DFT results

Crystal & System & Functional & Remark & Stable charge across the gap of Ge [e] \\
\hline
dangling bond on a Ge atom back-bonded to three Ge atoms, with Cl added, near the interface between GeO$_{2}$ and Ge(001) & 0.8 Å into the Ge from interface 1 & HISS & one site in one model; shallow levels aren't counted; a lower structure may be missing & 0.00 \\
interstitial O atom near the interface of an Al$_{2}$O$_{3}$ layer on Ge(001) & 0.5 Å into the Ge from interface 2, the lower (001) face of Ge against Al2O3, bonded to 3 Ge at charge 0, bonded to 1 Al + 2 Ge at charge -2 & DFT (r2SCAN) & one site in one model; shallow levels aren't counted & 0.00 \\